Calculations on Sc3As2S (Immm, #71) (at p = 5 GPa) with PBEsol (remark: without LO-TO splitting) yield a highest Γ-point phonon frequency of 320 cm^-1.